TeF<sub>6</sub> (Pnma), (210) surface plane
functional: r²SCAN+rVV10
surface formation energy: 0.11 J m⁻²

Sc<sub>3</sub>TiO<sub>6</sub> (R-3), (21-34) surface plane
functional: DFT-r2SCAN
surface formation energy: 1.36 J m⁻²

Ni<sub>5</sub>Os<sub>2</sub> (C2/c), (010) surface plane, treated as non-magnetic
functional: DFT-r2SCAN
surface formation energy: 2.75 J m⁻²

ScCoSi (Pnma), (101) surface
functional: r²SCAN+rVV10
surface formation energy: 1.80 J m⁻²

B1 YN, (100) surface plane
functional: DFT-r2SCAN
surface formation energy: 1.13 J m⁻²

ZnIn<sub>2</sub>Te<sub>4</sub> (I-4), (110) surface plane
functional: DFT-r2SCAN
remark: may be polar
surface formation energy: 0.42 J m⁻²

RhTi<sub>3</sub>S<sub>6</sub> (R-3), (0001) surface plane
functional: DFT-r2SCAN
surface formation energy: 0.63 J m⁻²

Rh8Ir (I4/mmm), (211) surface
functional: DFT-r2SCAN
surface formation energy: 2.59 J m⁻²